First-principles data

We ran ωB97X-D3(BJ) on gaseous La(OAc)3⁺ (doublet, rearranged, cation of: tris(acetato)lanthanum) and found that its zero-point energy is 4.123 eV.

We ran r2SCAN on Pd interstitial in a-Ta₅₀N₃₂O₁₈ (inserted into the largest voids, then relaxed, average over sites) (remark: a learned potential made the glass) and found that its Bader charge of Pd (at rest) is -0.50 e, its Bader volume of Pd (at rest) is 18.6 Å³, its magnetic moment of Pd (at rest) is 0 μB and its distance from Pd to its nearest atom (at rest) is 2.24 Å.

When a Hf atom (bonded to 5 O at 1.96 to 2.28 Å and 2 H at 2.00 to 2.33 Å; bonded to the added H; 1.5 Å into the amorphous HfO2 from the interface) at an O vacancy with added 2 H (charge 0; 0.6 Å into the amorphous HfO2 from the interface) in a stack of amorphous SiO₂ capped with amorphous HfO₂ is calculated with HSE06 ΔSCF (remark: atoms' shifts narrowly missed their lab check; one small model of the interface; includes a wider rearrangement of the stack; the frozen core made Hf's shifts 21% too large in test molecules), the core-level Hf 4f binding-energy shift (relative to the same atom without the defect) is 0.13 eV.

When a C atom (in a molecule with no bond to the surface; bonded to H and 2 C) of intact adsorbed 2,2,6,6-tetramethyl-3,5-heptanedione (enol) on (0001)-oriented β-Si₃N₄ with surface concentrations of 6.0 × 10¹⁴ NH₂/cm² and 6.0 × 10¹⁴ NH/cm² (at a coverage of 0.67/nm²) is calculated with HSE06 ΔSCF on r²SCAN+rVV10 geometries (remark: not checked against measurements), the core-level C 1s binding-energy shift (relative to C bonded to H and 2 C in gaseous Hthd) is -0.63 eV.

We ran RPBE//rev-vdW-DF2 on the reaction Al(N(CH3)2)2I* → Al(N(CH3)2)2* + I* on Al/Cu-terminated θ-CuAl2(101) (remark: this method puts whole depositions too far uphill) and found that its reaction energy (each species adsorbed separately) is 0.15 eV.

We ran RPBE//rev-vdW-DF2 on the surface reaction CCO_ads → C2_ads + O_ads on Rh(211) with 3.7 × 10¹⁴ cm⁻² of preadsorbed CHC (supercell area of 1.07 nm²) (remark: the barrier may be too high, as the path starts above the reactants' lowest state; the layer rearranges into a higher form than its reference, and a lower one may exist) and found that its activation barrier from the adsorbed reactant is 2.91 eV, its reverse activation barrier from the separately adsorbed products is 1.43 eV and its energy of the transition state less that on the clean surface, both relative to the gas is 1.12 eV.

When the gas-phase dissociative electron attachment e⁻ + SbMe2(OiPr) → SbMe(OiPr)⁻ + CH3 is calculated with PBE0-D3(BJ)//ωB97X-D3(BJ) (remark: not checked against measurements), the thermochemical threshold energy at 0 K is 1.50 eV.

When the aqueous conversion of [VO2(C2H4O2)2(H2O)2]⁺ (distorted octahedral, singlet, ligand bound by 2 carboxyl O, protonated at carboxyl O ×2) to [VO2(C2H4O2)2(H2O)]⁺ (trigonal bipyramidal, singlet, ligand bound by 2 carboxyl O, protonated at carboxyl O ×2) (balanced by liquid water; ligand, in any protonation state: acetate) is calculated with LC-ωPBE-D3(BJ)/SMD//B3LYP-D4 with no outer waters (remark: not checked against measurements), the standard Gibbs energy change at 25 °C is 2.6 kJ/mol.

When the Y_La–Y_La center in A-lanthanum oxide (charge -1, spin 1/2, about C1 symmetry, nucleus: La with 7 O at 2.31 to 2.74 Å, 3.97 Å from the atom with the most spin) is calculated with r²SCAN on HSE06 geometries (remark: the defect's images may have set the spin's place; the isotropic part lacks core polarization), the isotropic ¹³⁹La hyperfine coupling a is 13.5 MHz and the axial ¹³⁹La hyperfine coupling b (A∥ = a + 2b) is 0.26 MHz.

When the Cᵢ–Sc_Si center in 4H-silicon carbide [No. 186] (quasi-cubic (k) Si site, total magnetic moment 1 μB for q = 0 and 0 μB for q = -1, metastable configuration for q = -1) is calculated with DD-r²SCAN (remark: from an extrapolated curve; such barriers missed their lab check, and real ones can be far lower), the classical capture barrier from the configuration-coordinate curves (hole capture at charge -1) is 1.35 eV.

When the Y_Hf–Ti_Hf center in HZO [No. 7] (polar orthorhombic phase, Hf and Zr in alternate (001) planes, charge 0, spin 1/2, about C1 symmetry, nucleus: O with 2 Hf at 2.06 to 2.13 Å and 1 Zr at 2.18 Å, 2.7 Å from the atom with the most spin) is calculated with HSE06 (remark: a lower, rearranged state exists), the isotropic ¹⁷O hyperfine coupling a is -6.34 MHz, the axial ¹⁷O hyperfine coupling b (A∥ = a + 2b) is -6.41 MHz, the quadrupole coupling eQVzz/h of ¹⁷O is 1.03 MHz, the field-gradient asymmetry η is 0.61, the net spin on the atom (in its Voronoi cell) is 0.035 electrons and the net s spin on the atom (in its PAW sphere) is 0.001 electrons.

We ran PBEsol ΔSCF on r²SCAN+rVV10 geometries on a surface In atom (bonded to H and 3 As; 0.1 Å below the adsorbate-free surface's top heavy atom) beside the adsorbed product of the step H2 → H* + H* (H2 dissociates at a bond to H) on clean InAs(110) (at a coverage of 0.64/nm²) (remark: its lab check passed, but had no case like this; the product may have lower forms) and found that its core-level In 3d5/2 binding-energy shift (relative to the substrate's own line) is -0.12 eV.

We ran RPBE//r²SCAN+rVV10 on the reaction Al(HCOO)* + F* + HCOOH(g) → Al(HCOO)2* + HF(g) at a top Al atom (originally bonded to 6 F) on sixfold-coordinated site on the α-AlF₃ (011̄2) surface (1.92 nm² supercell) (remark: not checked against measurements; a state may be metastable) and found that its reaction energy of the ligand's uptake is 0.45 eV.

We ran r2SCAN on an In atom (with a share of the trapped electrons; neighbours O at 2.12, 2.14, 2.21, 2.21 and 2.38 Å; nearest metal In at 2.81 Å; 4.39 Å from the defect) at interstitial H (charge -1; as a hydroxyl; nearest metals In at 2.4 Å, In at 2.5 Å, In at 2.6 Å, Zn at 2.6 Å and In at 2.9 Å) in amorphous In-Zn oxide (In:Zn = 2:1) (remark: not checked against measurements; a learned potential made the glass; the structure isn't a minimum in HSE06; it may ionize in a larger cell; metals trap two of the electrons, and in HSE06 such forms are almost never as stable as charge +1; includes a lasting rearrangement of the glass; without the cell's charged background, about 0.2 eV higher per unit of positive charge; with the core hole its sign may differ) and found that its initial-state In 1s binding-energy shift (relative to its element's mean in the defect-free film) is 0.23 eV and its initial-state In 1s binding-energy shift (relative to the same atom without the defect) is 0.12 eV.

We ran PBEsol + Landauer transport on the Σ9 (114) twin boundary in B20 CoSi (remark: the same calculation in r2SCAN missed its lab check on pure metals' clean boundaries; sensitive to the cell, as the crystal has few channels; its magnetic state is unsure) and found that its specific resistance is 27.4 fΩ m², its mean electron reflection probability is 67.3 % and its Landauer conductance per area is 0.02453 ×10¹⁵ S/m².

We ran rev-vdW-DF2 on the band of the Si-O stretch of OH bonded to Si (mixed with the bend of OH bonded to Si; the higher in wavenumber of 2 such; one mode per cell) at the reacting site before the step O-H* + O-Ru(C5H5)* → (O)2Ru* + CpH (earlier: RuCp2 binds at O-H and loses Cp as CpH) on amorphous SiO2 with 4.1 OH per nm² (1.5 nm² cell) (remark: one small patch, and a learned potential made the glass) and found that its mean length of the stretching bonds is 1.606 Å.

When V_O + H near the interface of amorphous Al₂O₃ on beta-Ga₂O₃(2̄01) (depth in a-Al₂O₃ = 5.0 Å, relative to interface 1) is calculated with r2SCAN (remark: one site in one model; a lower structure may be missing; the passivant doesn't stay bonded at the defect; not checked against measurements), the binding energy (positive if bound) relative to a free H atom (Fermi level at the VBM of β-Ga2O3) is 4.13 eV and the binding energy (positive if bound) relative to a free H atom (Fermi level at mid-gap of β-Ga2O3) is 2.62 eV.

When V_O near the orthorhombic HfO₂(100)/amorphous Al₂O₃ interface (distance from interface 2 into o-HfO₂: 0.1 Å, site bonded to 1 aluminum and 2 hafnium atoms) is calculated with HSE06 (remark: one site in one model; this method missed its lab check; includes rebonding), the mass-weighted displacement ΔQ between the charge states (+2/0) is 11.7 amu^½ Å.

When an O atom (bonded to 1 In, 1 Ga and 1 Zn; 2.92 Å from the defect) at an O vacancy holding one H (charge -1; as H on metal; the missing O was bonded to 2 In and 1 Ga; nearest metals Ga at 2.0 Å, In at 2.4 Å, In at 2.4 Å, Zn at 3.1 Å and Ga at 3.1 Å) in amorphous indium gallium zinc oxide with an atomic ratio of In:Ga:Zn = 2:1:3 is calculated with LAK on r²SCAN geometries (remark: such values missed their lab check; a learned potential made the glass; it may ionize in a larger cell; metals trap two of the electrons, and in HSE06 such forms are almost never as stable as charge +1; includes a lasting rearrangement of the glass), the quadrupole coupling C_Q of ¹⁷O is 5.28 MHz.

When P_S in zinc-blende ZnS [No. 216] (spin state with total moment 0 μB for defect charge +1 and 1 μB for defect charge 0) is calculated with r2SCAN (remark: the spin is unsure; one charge would lose its carrier to a band; such values missed their lab check), the relaxation energy (charge 0, from the geometry of charge +1) is 2.84 eV.

When an Al atom (bonded to 3 N, and to O of the surface) of intact adsorbed Al(NMe2)3 on Ir(111) surface with a 1/4 ML (2×2) oxygen overlayer in fcc hollow sites (at a coverage of 0.98/nm²) is calculated with RPBE ΔSCF on r²SCAN+rVV10 geometries (remark: not checked against measurements), the core-level Al 2p3/2 binding-energy shift (relative to Al bonded to 3 N in gaseous Al(NMe2)3, after adding the adsorbate-free surface's work function) is 0.13 eV.

We ran ωB97M-V/C-PCM//B3LYP-D4 on the aqueous cleavage of the Si-O bond of Si(C(CH3)3)(OH)2-OSiH3 (a cluster model of a low-k film or a silane's monolayer) by acid hydrolysis with H3O⁺ (microsolvated by 3 extra waters, 1 mol/L etchant, associative route) (remark: this method missed its lab check; in ωB97M-V/SMD it lies below a neighboring minimum, so is no barrier from that side; probably too high, as the hydronium must stay beside the bond) and found that its Gibbs energy of the second transition state relative to the separated reactants (Si-O breaks, 25 °C) is 94.0 kJ/mol.

We ran ωB97M-V/C-PCM//B3LYP-D4 on the wet-etch step in which H₃PO₄ in water breaks the Ge-O bond of Ge(OH)F₂-OSiH₃ (cluster model of the oxide formed on SiGe) (plus 3 explicit H2O, etchant conc. 1 M, proceeding associatively on a path other than the lowest found) (remark: this method missed its lab check) and found that its Gibbs energy barrier at 25 °C (largest rise from the reactants or any minimum reached first) is 48.3 kJ/mol.

We ran r2SCAN on hexagonal wurtzite Al₀.₆₇Sc₀.₃₃N with a cation-site Hf fraction of 8.33% and an anion-site C fraction of 8.33% (unstressed, disorder represented by a single Al₂₈Sc₁₆Hf₄C₄N₄₄ quasirandom cell) (remark: not checked against measurements) and found that its lattice constant a is 3.340 Å and its lattice constant c is 4.948 Å.

We ran PBEsol on tetragonal ZrO₂ (P42/nmc) with cation sites 3.12% occupied by Sr and O sites 1.56% vacant for compensation and 3.12% vacant uncompensated (unstressed, disorder represented by a single Zr₃₁SrO₆₁ quasirandom cell) (remark: not checked against measurements; the tetragonal cell is distorted, and is tetragonal only on average; the atoms moved further after the cell was relaxed, which leaves some stress) and found that its shortest edge of the pseudocubic cell is 5.085 Å, its middle edge of the pseudocubic cell is 5.090 Å and its longest edge of the pseudocubic cell is 5.163 Å.

When (112̄0) cleavage of Ni₂Al₃ [No. 164] (D5_13-type, Ni/Al termination on both fracture surfaces, cut across a 2.00 Å interplanar gap) is calculated with r2SCAN, the rigid separation energy (at a rigid opening of 1.05 Å) is 2.230 J/m², the rigid separation energy (at a rigid opening of 1.4 Å) is 2.844 J/m², the rigid separation energy (at a rigid opening of 1.9 Å) is 3.401 J/m², the rigid separation energy (at a rigid opening of 2.6 Å) is 3.700 J/m², the rigid separation energy (at a rigid opening of 3.6 Å) is 3.833 J/m² and the rigid separation energy (rigidly separated, far apart) is 3.863 J/m².

When the Si_Al–B_Al center in wurtzite aluminum nitride (charge -1, C1 symmetry, local vibrational mode: the 2nd highest of 4, mainly a stretch of N-B, in a phonon gap) is calculated with r2SCAN, the share of the mode's kinetic energy (on the defect's B) is 0.09, the share of the mode's kinetic energy (on an Al 2.21 Å from the defect's B) is 0.07, the share of the mode's kinetic energy (on an N 1.67 Å from the defect's B, the higher in share of 2 such) is 0.06, the share of the mode's kinetic energy (on an N 1.68 Å from the defect's B) is 0.06, the share of the mode's kinetic energy (on an N 1.79 Å from the defect's Si) is 0.05 and the share of the mode's kinetic energy (on an N 1.67 Å from the defect's B, the lower in share of 2 such) is 0.04.

We ran RPBE//r²SCAN+rVV10 on the reaction WF4* → WF3* + F* (further dissociation; following WF6 → WF5* + F* and then WF5* → WF4* + F*; the grafted W is bonded to four W of the surface) on clean tungsten (110) surface (1.13 nm² supercell) (remark: not checked against measurements) and found that its activation barrier is 0.75 eV and its reverse barrier is 0.93 eV.

We ran HSE06 on substitutional Hf on the Si site near the interface of orthorhombic Hf₀.₅Zr₀.₅O₂(100) on amorphous SiO₂ (1.2 Å into the amorphous SiO2 from interface 2, at a site bonded to 4 O, Fermi level at the VBM of orthorhombic Hf0.5Zr0.5O2, against hcp Hf and Si) (remark: one site in one model; a hybrid's energy for a metal is a doubtful reference; not checked against measurements) and found that its formation energy (charge 0) is -1.73 eV.

When an ordered alloy with Be substituting for 1 of 16 Ge atoms in germanium [No. 227] (charge-neutral Ge₁₅Be cell with R3m symmetry, under [111] uniaxial tensile stress, remaining stresses zero) is calculated with r2SCAN, the transverse strain (perpendicular to the load and to [1-10], at 15% tensile strain) is -2.2 %, the transverse strain (perpendicular to the load and to [1-10], at 17.5% tensile strain) is -2.3 %, the transverse strain (perpendicular to the load and to [1-10], at 20% tensile strain) is -2.5 %, the transverse strain (perpendicular to the load and to [1-10], at 21.1% tensile strain) is -2.4 %, the transverse strain (perpendicular to the load and to [1-10], at 22.5% tensile strain) is -2.4 % and the transverse strain (perpendicular to the load and to [1-10], at 25% tensile strain) is -0.1 %.

We ran transition-state theory on r²SCAN+rVV10 on one H2O molecule in vitreous GeO₂ (at one cell's bottleneck, in a ring of 9 Ge and 9 O atoms, centred 2.26 Å from the nearest atom of the undisturbed glass, closest contact H to O 1.86 Å) (remark: not checked against measurements; a learned potential made the glass; a lower path may be missing; uncertain by an order of magnitude or more; a real film may be far more permeable) and found that its log10 of the permeability in mol/(m s Pa) (that cell's, dilute gas, 200 °C) is -14.1 and its log10 of the permeability in mol/(m s Pa) (that cell's, dilute gas, 400 °C) is -14.4.

When Mo(PF₃)₆(ads) → Mo(PF₃)₅(ads) + PF₃(ads) on Si-terminated MoSi₂(112) (tetragonal phase) precovered with 3.6×10¹⁴ CH₃ per cm² (supercell area of 1.65 nm²) is calculated with rev-vdW-DF2 (remark: this method missed its lab check on clean surfaces' barriers; the barrier may be too high, as the path starts above the reactants' lowest state; only an estimate, as no saddle converged), the activation barrier from the adsorbed reactant is 1.80 eV, the energy of the transition state relative to the gas-phase reactant is 1.26 eV and the energy of the transition state less that on the clean surface, both relative to the gas is 0.43 eV.